LDA run on Ti3Zn2Al (P4/mmm) finished: volume = 14.6 A^3/atom
PET-OMAD-S (machine-learned potential) run on copper(I) tetracyanoborate (CuBC4N4) (P-43m), (111)-plane biaxial strain: -2.4% finished: volume = 15.3 A^3/atom
LDA run on NbVRu2 (P4/mmm) finished: volume = 14.2 A^3/atom
HISS+SOC run on TeS2 (P41212) finished: theoretical smallest direct gap = 2.056 eV